{"formula": "Sc4GeS3", "sg": "Cmmm", "case": "spin-orbit: if heavy", "xc": "r2SCAN", "minimum over directions of the phonon-limited resistivity ρ at 300 K (r2SCAN, with SOC correction if any) [μΩ cm]": 20.61, "r2SCAN electrical resistivity anisotropy ratio (max/min, including any SOC correction)": 1.17, "phonon-limited electrical resistivity at 77 K from the Ziman formula [μΩ cm]": 2.50, "temperature coefficient of the phonon-limited resistivity at 300 K (r2SCAN, with any spin-orbit correction) [% per K]": 0.383, "electron transport relaxation time τ_tr at 300 K (Drude model, r2SCAN, incl. any SOC correction) [fs]": 10.2, "ħω_p (r2SCAN, incl. any SOC correction) [eV]": 4.62}
{"formula": "Ra2BaO3", "sg": "P-3m1", "xc": "Boltzmann equation in r²SCAN", "mode-averaged phonon linewidth normalized by frequency at 300 K with the r2SCAN meta-GGA [%]": 13.8}
{"formula": "SrSb3", "sg": "C2/m", "case": "(001) surface", "xc": "r2SCAN", "workfunction [eV]": 3.24}
{"formula": "GaAl2P3", "sg": "Cc", "xc": "r²SCAN+rVV10", "magnetic moment [μB per atom]": 0.00}
{"formula": "Ba2(CN2)F2", "sg": "Cmce", "case": "temperature: 900, bands: hse06, carriers: holes, doping: 19", "xc": "AMSET without the carriers' screening of phonons (r²SCAN's bands fitted to HSE06's, with spin-orbit coupling)", "AMSET-calculated hole mobility μ_h at 900 K [cm²/(V s)]": 0.0, "AMSET hole mobility along the second-best axis at 900 K [cm²/(V s)]": 0.0, "fraction of hole scattering due to polar phonons in the pure crystal at 900 K [%]": 96, "hole POP scattering rate at 900 K (undoped crystal) [per ps]": 2267.3, "μ_p from AMSET at 900 K and 10¹⁹ holes/cm³ [cm²/(V s)]": 0.0, "AMSET electrical conductivity at 900 K for a hole concentration of 10¹⁹ cm⁻³ [S/cm]": 0.00}
{"formula": "CdHgMg2S4", "sg": "I-42m", "case": "temperature: 300", "xc": "Boltzmann equation in the hybrid HSE06", "average lattice thermal conductivity at 300 K from the Boltzmann transport equation (HSE06) [W/(m K)]": 4.90, "smallest principal value of the HSE06 BTE lattice thermal conductivity tensor at 300 K [W/(m K)]": 2.94, "anisotropy factor κ_lat(max)/κ_lat(min) at T = 300 K from the BTE with the HSE06 hybrid functional": 2.00, "HSE06-BTE average phonon linewidth normalized by frequency at 300 K [%]": 2.05, "κ_C/(κ_P + κ_C) at 300 K (phonon BTE, HSE06) [%]": 2.53}
{"formula": "Ti3Mn2In", "sg": "P4/mmm", "xc": "Meep, on r²SCAN", "contrast of the reticle's dense line/space pattern [%]": 92.1, "best focus (BF) difference between two pitches on the photomask [nm]": 12.5}
{"formula": "In2CuAsTe2", "sg": "Imm2", "xc": "r²SCAN+rVV10", "magnetic moment [μB per atom]": 0.00}
{"formula": "CuZnGaTe3", "sg": "Cm", "case": "temperature: 300, grain: 20, mass of: Te, mass: 79.0", "xc": "Boltzmann equation in the hybrid HSE06, with Te's mass set to 79", "wave-like tunneling fraction of κ_L at 300 K from the HSE06 Boltzmann transport equation with one element's atomic mass altered [%]": 1.00, "four-phonon scattering fraction for heat-carrying phonons at 300 K (BTE, HSE06, one element's mass changed) [%]": 12.0, "κ_L-weighted median phonon MFP at 300 K (HSE06 BTE, one element's atomic mass modified) [nm]": 143.4, "HSE06 phonon BTE thermal conductivity in the a direction at 300 K with a modified mass for one atomic species [W/(m K)]": 7.85, "HSE06 phonon thermal conductivity in the b direction at 300 K from Boltzmann transport theory with one element's mass artificially altered [W/(m K)]": 9.05, "lattice thermal conductivity along the c axis at 300 K (BTE, HSE06) with the atomic mass of one element altered [W/(m K)]": 7.25}
{"formula": "ilmenite-type MgSnO3", "sg": "R-3", "xc": "TASK", "theoretical difference between the minimum direct gap and the fundamental gap with the TASK functional [eV]": 0.18}
{"formula": "RhHoSr3O6", "sg": "R-3c", "xc": "HSE06", "remark": "4f levels left out", "theoretical band-gap energy [eV]": 4.10}
{"formula": "Li4TeO5", "sg": "P-1", "xc": "r2SCAN", "E_form [eV atom⁻¹]": -1.91}